DFT results

Formula; Space group; System; measured; Theory; Result
Cu1 La2 O5 Sr1; C2/m; -; -; r²SCAN; enthalpy of formation -2.91 eV per atom
rutile HfO2; P42/mnm; -; HfO2 (monoclinic, P21/c): formation enthalpy = -1144.7 kJ/mol (298 K); r²SCAN; enthalpy of formation -3.76 eV per atom
Co1 Ga2 Te6 V1; R-3m; -; -; PET-OMat, harmonic, on a structure that the potential relaxed and DFT didn't; "lowest zone-center optical phonon frequency (MLIP, imaginary shown as negative) 3 1/cm; ω_max(Γ) (MLIP, no LO-TO splitting) 239 1/cm; MLIP-predicted frequency of the softest cell-doubling mode (negative for an unstable mode) 2 1/cm; frequency of the most unstable phonon mode with a machine-learned interatomic potential (negative, or 0 if all modes are stable) 0 1/cm; phonon ω_max (MLIP) 239 1/cm; average phonon frequency from a machine-learning interatomic potential 124 1/cm"
Mg1 Se8 Zn7; F-43m; -; -; r²SCAN; cell volume per atom 23.2 Å³ per atom
Pt3 Sb5 Ti1; P1; -; -; r2SCAN+rVV10; cell volume per atom 21.9 Å³ per atom
Nb2Ni3P4; P-62m; -; -; r2SCAN+rVV10; magnetic moment per atom 0.00 μB/atom
Cr2 O6 U1; P42/mnm; -; Cr2 O6 U1 (phase not stated): density = 7.31 g/cm³ (calculated from X-ray cell, powder X-ray diffraction); r2SCAN+U; "volumetric mass density 7.08 g/cm^3; E_compound − E_competing phases -12 meV/atom"
TiW; P4/nmm; -; -; the learned potential PET-MAD, at its own relaxed structure and not DFT's; "V0 (MLIP-relaxed structure) 16.53 Å³ per atom; MLFF-predicted E_form after MLFF relaxation -0.075 eV per atom; formation energy with respect to competing phases, with relaxations and energies from the same ML interatomic potential 35 meV/atom"
Al6 Ba3 La6 O35 Re4 Sr6; Immm; -; -; r²SCAN; cell volume per atom 12.8 Å³ per atom
Al1 Cr1 Ge1 Se5; P-1; -; -; r2SCAN+rVV10; enthalpy of formation -0.69 eV per atom
Mg3 Nb6 O11; P-3m1; -; -; r²SCAN; calculated band gap Eg 0.50 eV
B2 O6 Sr1 Zr1; P-31c; -; -; r²SCAN; cell volume per atom 12.3 Å³ per atom
GaRuO4; P-421m; -; -; HSE; "largest local moment 1.53 μ_B; magnetization 0.00 T; energetic preference for ferromagnetism over the lowest-lying alternative ordering -86 meV per magnetic atom"
Ni4 Pd1 Pt1; Pmm2; -; -; r²SCAN; "volumetric mass density 12.14 g/cm^3; E_compound − E_competing phases 25 meV/atom; cohesive energy Ec 4.77 eV per atom; DOS at EF 1.24 per eV per atom"
La2 O6 Pd1 Si1; P1; -; -; r²SCAN; enthalpy of formation -2.92 eV per atom
Mo1 Nb2 O7; P21/c; -; -; r2SCAN+rVV10; magnetic moment per atom 0.00 μB/atom
Ta3WMoB5O20; I41md; -; -; HSE; "volumetric mass density 7.54 g/cm^3; E_compound − E_competing phases 48 meV/atom"
Al1 Li1 Pt1 Zr1; F-43m; -; -; HSE; calculated band gap Eg 1.80 eV
O9 Ru3 Sr2; I23; -; -; r²SCAN; cell volume per atom 13.6 Å³ per atom
CuMg4Ni3O8; C2/m; start: HSE06; -; spin-polarised G0W0@HSE06 (with r2SCAN+U's spin-orbit coupling added); "Eg (HSE06+G0W0+SOC) 4.61 eV; exchange splitting of the conduction band minimum from G0W0 on top of HSE06 including spin-orbit coupling 0.95 eV; energy of the lowest unoccupied d state above the CBM (G0W0 on HSE06, with SOC) 0.00 eV"
CrRu3Si4; R3; -; -; r²SCAN; cell volume per atom 12.8 Å³ per atom
Fe3 Ru1 Si4 Sr2; P4/nmm; (001) surface; -; r²SCAN; E_surf 0.98 J m-2
L12 HfPt3; Pm-3m; -; -; r²SCAN; "elastic shear modulus 119 GPa; modulus of elasticity 309 GPa"
L12 Mn3Ir; Pm-3m; -; -; r²SCAN; "elastic shear modulus 94 GPa; modulus of elasticity 231 GPa"